Relaxed structures from a DFT study of N on O's site next to a vacancy of O in Al2O3 (R-3c)

They can include metastable forms, forms that only their symmetry keeps from distorting, and reference structures, such as a clean host or a free molecule. Many lattices were held, and may come from another functional. Learned potentials proposed many of the starting structures, and made any amorphous part.

A supercell with the defect (32 Al, 1 N and 46 O atoms, charge +3), relaxed in r2SCAN:
79
Lattice="4.7596 8.2438 0 9.5191 0 0 4.7596 -2.7479 -8.6642" pbc="T T T"
Al 9.552 -0.025 -8.441
Al 14.234 -0.024 -8.433
Al 11.875 4.114 -8.436
Al 16.669 4.157 -8.439
O 10.447 -1.391 -7.574
O 7.887 -0.172 -7.612
O 12.608 -0.114 -7.573
O 10.213 1.486 -7.6
O 14.937 1.484 -7.607
O 12.761 2.721 -7.62
O 8.067 2.782 -7.622
O 10.239 4.024 -7.579
O 12.672 5.561 -7.612
O 17.392 5.62 -7.571
O 5.714 -1.329 -7.525
O 15.037 3.943 -7.532
Al 7.124 1.36 -7.208
Al 11.831 1.345 -6.755
Al 9.517 5.513 -6.741
Al 14.332 5.463 -6.742
Al 7.235 -1.527 -6.378
Al 14.093 2.74 -6.386
Al 11.902 -1.368 -6.253
Al 9.518 2.788 -6.29
O 4.05 -1.456 -5.403
O 8.779 -1.495 -5.421
O 11.16 0.119 -5.408
N 7.079 1.395 -5.412
O 8.636 1.376 -5.419
O 13.405 1.374 -5.416
O 11.163 2.628 -5.426
O 8.778 4.24 -5.412
O 13.568 4.203 -5.43
O 10.994 5.518 -5.423
O 15.756 5.472 -5.409
Al 11.902 4.115 -4.579
Al 9.516 -0.038 -4.544
Al 7.234 4.267 -4.457
Al 4.573 0.008 -4.447
Al 11.83 1.402 -4.078
Al 9.57 5.527 -4.09
Al 14.278 5.477 -4.092
Al 7.122 1.391 -3.616
O 12.607 2.863 -3.258
O 5.714 4.074 -3.31
O 10.447 4.139 -3.259
O 12.634 5.373 -3.262
O 10.276 7.049 -3.301
O 14.998 6.969 -3.254
O 3.241 0.027 -3.214
O 8.066 -0.033 -3.214
O 5.416 1.263 -3.222
O 10.213 1.263 -3.232
O 7.89 2.921 -3.213
O 7.912 5.43 -3.222
Al 4.714 2.773 -2.398
Al 9.553 2.773 -2.39
Al 11.908 6.835 -2.394
Al 7.115 6.876 -2.399
Al 11.898 4.127 -1.959
Al 4.745 0.005 -1.859
Al 9.521 -0.008 -1.899
Al 7.143 4.128 -1.866
O 1.64 -0.117 -1.069
O 6.406 -0.11 -1.075
O 4.03 1.494 -1.083
O 8.781 1.485 -1.075
O 6.219 2.731 -1.097
O 10.979 2.765 -1.07
O 4.022 4.009 -1.092
O 8.791 4.002 -1.083
O 6.398 5.611 -1.101
O 11.165 5.605 -1.095
O 8.595 6.869 -1.085
O 13.348 6.87 -1.085
Al 2.382 1.368 -0.302
Al 4.76 5.503 -0.27
Al 9.505 5.492 -0.309
Al 7.139 1.369 -0.209

A supercell with the defect (32 Al, 1 N and 46 O atoms, charge +3), relaxed in HSE06:
79
Lattice="4.7596 8.2438 0 9.5191 0 0 4.7596 -2.7479 -8.6642" pbc="T T T"
Al 9.552 -0.026 -8.44
Al 14.233 -0.025 -8.431
Al 11.873 4.114 -8.435
Al 16.669 4.156 -8.438
O 10.447 -1.392 -7.574
O 7.886 -0.173 -7.613
O 12.607 -0.115 -7.573
O 10.213 1.486 -7.601
O 14.935 1.483 -7.603
O 12.758 2.719 -7.621
O 8.068 2.779 -7.625
O 10.238 4.024 -7.578
O 12.673 5.56 -7.613
O 17.392 5.619 -7.571
O 5.715 -1.329 -7.523
O 15.036 3.941 -7.531
Al 7.121 1.36 -7.208
Al 11.828 1.343 -6.755
Al 9.517 5.513 -6.742
Al 14.333 5.462 -6.743
Al 7.238 -1.53 -6.379
Al 14.084 2.74 -6.387
Al 11.901 -1.369 -6.251
Al 9.519 2.787 -6.289
O 4.049 -1.456 -5.402
O 8.779 -1.495 -5.422
O 11.161 0.119 -5.407
N 7.118 1.397 -5.412
O 8.637 1.377 -5.419
O 13.404 1.374 -5.415
O 11.164 2.628 -5.426
O 8.778 4.24 -5.412
O 13.568 4.203 -5.431
O 10.995 5.52 -5.423
O 15.756 5.47 -5.408
Al 11.902 4.116 -4.58
Al 9.516 -0.038 -4.545
Al 7.237 4.268 -4.455
Al 4.565 0.007 -4.445
Al 11.828 1.404 -4.077
Al 9.571 5.528 -4.089
Al 14.278 5.478 -4.09
Al 7.119 1.391 -3.615
O 12.606 2.864 -3.258
O 5.715 4.074 -3.31
O 10.447 4.14 -3.259
O 12.634 5.373 -3.262
O 14.997 6.969 -3.255
O 10.275 7.052 -3.302
O 3.238 0.028 -3.212
O 8.066 -0.032 -3.213
O 5.414 1.264 -3.226
O 10.213 1.264 -3.231
O 7.889 2.921 -3.211
O 7.913 5.43 -3.222
Al 4.713 2.773 -2.4
Al 9.553 2.774 -2.39
Al 11.909 6.835 -2.396
Al 7.113 6.876 -2.4
Al 11.898 4.127 -1.959
Al 4.745 0.004 -1.856
Al 9.52 -0.007 -1.897
Al 7.143 4.127 -1.862
O 1.639 -0.117 -1.068
O 6.407 -0.11 -1.075
O 4.03 1.494 -1.084
O 8.782 1.486 -1.074
O 6.218 2.729 -1.097
O 10.978 2.766 -1.069
O 4.022 4.008 -1.094
O 8.791 4.002 -1.082
O 6.398 5.611 -1.101
O 11.165 5.605 -1.095
O 8.595 6.869 -1.085
O 13.348 6.87 -1.085
Al 2.381 1.369 -0.305
Al 4.759 5.502 -0.272
Al 9.505 5.492 -0.311
Al 7.139 1.369 -0.209

A supercell with the defect (32 Al, 1 N and 46 O atoms, charge +3), relaxed in PBEsol:
79
Lattice="4.7596 8.2438 0 9.5191 0 0 4.7596 -2.7479 -8.6642" pbc="T T T"
Al 9.554 -0.024 -8.438
Al 14.233 -0.025 -8.433
Al 11.876 4.115 -8.433
Al 16.668 4.158 -8.438
O 10.448 -1.39 -7.575
O 7.892 -0.174 -7.605
O 12.607 -0.114 -7.574
O 10.214 1.489 -7.599
O 14.93 1.484 -7.601
O 12.767 2.723 -7.619
O 8.072 2.787 -7.619
O 10.24 4.025 -7.58
O 12.669 5.567 -7.611
O 17.392 5.622 -7.573
O 5.714 -1.325 -7.524
O 15.039 3.944 -7.532
Al 7.121 1.363 -7.218
Al 11.837 1.348 -6.756
Al 9.517 5.513 -6.744
Al 14.327 5.467 -6.744
Al 7.229 -1.512 -6.364
Al 14.107 2.741 -6.374
Al 11.901 -1.369 -6.251
Al 9.521 2.786 -6.29
O 4.051 -1.46 -5.406
O 8.782 -1.495 -5.419
O 11.161 0.12 -5.408
N 7.09 1.404 -5.41
O 8.624 1.378 -5.42
O 13.402 1.374 -5.415
O 11.165 2.626 -5.426
O 8.78 4.239 -5.416
O 13.57 4.207 -5.427
O 10.992 5.52 -5.421
O 15.753 5.47 -5.41
Al 11.902 4.116 -4.58
Al 4.587 0.006 -4.458
Al 9.517 -0.036 -4.545
Al 7.227 4.247 -4.471
Al 11.836 1.399 -4.076
Al 9.564 5.523 -4.088
Al 14.279 5.477 -4.088
Al 7.118 1.389 -3.603
O 12.606 2.863 -3.257
O 5.713 4.07 -3.309
O 10.448 4.138 -3.258
O 12.634 5.37 -3.26
O 10.277 7.048 -3.302
O 14.998 6.969 -3.253
O 3.246 0.024 -3.214
O 8.07 -0.039 -3.22
O 5.408 1.263 -3.228
O 10.214 1.26 -3.234
O 7.895 2.922 -3.217
O 7.908 5.422 -3.224
Al 4.712 2.773 -2.398
Al 9.555 2.771 -2.392
Al 11.907 6.833 -2.396
Al 7.116 6.874 -2.403
Al 11.898 4.126 -1.954
Al 4.741 0.004 -1.862
Al 9.523 -0.01 -1.898
Al 7.145 4.13 -1.87
O 1.641 -0.118 -1.068
O 6.408 -0.11 -1.082
O 4.031 1.496 -1.082
O 8.781 1.485 -1.081
O 6.219 2.729 -1.103
O 10.979 2.766 -1.063
O 4.022 4.008 -1.087
O 8.792 3.999 -1.083
O 6.399 5.612 -1.102
O 11.166 5.605 -1.089
O 8.593 6.869 -1.085
O 13.347 6.87 -1.085
Al 2.383 1.365 -0.298
Al 4.762 5.505 -0.272
Al 9.502 5.492 -0.306
Al 7.139 1.37 -0.213

A supercell with the defect (32 Al, 1 N and 46 O atoms, charge +3), relaxed in RPBE:
79
Lattice="4.7596 8.2438 0 9.5191 0 0 4.7596 -2.7479 -8.6642" pbc="T T T"
Al 9.554 -0.024 -8.436
Al 14.233 -0.025 -8.433
Al 11.878 4.115 -8.432
Al 16.669 4.16 -8.438
O 10.444 -1.391 -7.573
O 7.894 -0.17 -7.599
O 12.609 -0.109 -7.574
O 10.214 1.486 -7.595
O 14.933 1.479 -7.603
O 12.767 2.724 -7.616
O 8.067 2.79 -7.615
O 10.243 4.028 -7.58
O 12.671 5.564 -7.609
O 17.396 5.62 -7.573
O 5.711 -1.32 -7.519
O 15.047 3.945 -7.526
Al 7.123 1.363 -7.213
Al 11.839 1.351 -6.756
Al 9.519 5.514 -6.744
Al 14.327 5.465 -6.743
Al 7.228 -1.509 -6.363
Al 14.117 2.739 -6.373
Al 9.517 2.785 -6.288
Al 11.902 -1.369 -6.25
O 4.053 -1.454 -5.408
O 8.777 -1.49 -5.417
O 11.158 0.117 -5.408
N 7.044 1.406 -5.41
O 8.609 1.378 -5.42
O 13.413 1.374 -5.415
O 11.162 2.629 -5.425
O 8.776 4.235 -5.417
O 13.572 4.2 -5.425
O 10.996 5.521 -5.42
O 15.758 5.468 -5.411
Al 11.903 4.115 -4.581
Al 4.596 0.008 -4.46
Al 9.513 -0.035 -4.547
Al 7.226 4.243 -4.473
Al 11.838 1.397 -4.077
Al 9.564 5.524 -4.089
Al 14.281 5.476 -4.089
Al 7.12 1.388 -3.607
O 12.607 2.858 -3.257
O 5.71 4.064 -3.314
O 10.444 4.138 -3.259
O 12.638 5.372 -3.259
O 10.285 7.047 -3.308
O 15.001 6.965 -3.254
O 3.246 0.023 -3.217
O 8.064 -0.042 -3.225
O 5.411 1.267 -3.226
O 10.213 1.264 -3.237
O 7.897 2.918 -3.223
O 7.909 5.425 -3.226
Al 4.712 2.773 -2.397
Al 9.556 2.772 -2.393
Al 11.908 6.831 -2.397
Al 7.118 6.874 -2.404
Al 11.898 4.126 -1.955
Al 4.742 0.005 -1.863
Al 9.523 -0.01 -1.9
Al 7.144 4.13 -1.871
O 1.639 -0.114 -1.068
O 6.406 -0.107 -1.08
O 4.029 1.493 -1.08
O 8.78 1.481 -1.081
O 6.223 2.73 -1.102
O 10.983 2.765 -1.065
O 4.02 4.012 -1.086
O 8.79 4.002 -1.085
O 6.398 5.608 -1.102
O 11.164 5.602 -1.091
O 8.599 6.869 -1.085
O 13.351 6.87 -1.086
Al 2.383 1.365 -0.296
Al 4.762 5.506 -0.271
Al 9.503 5.491 -0.305
Al 7.139 1.371 -0.213
